First-principles data

compound, space group, method, volume [Å³ per atom]
Lu2InGaC2O2, "P3m1, #156", r2SCAN meta-GGA, 14.1
PbMoF6, "R-3m, #166", DFT-LDA, 13.0
Ge2SnTiO6, "Fm-3m, #225", r2SCAN meta-GGA, 12.2
LaPt2Zn2, "P4/mmm, #123", r2SCAN meta-GGA, 19.6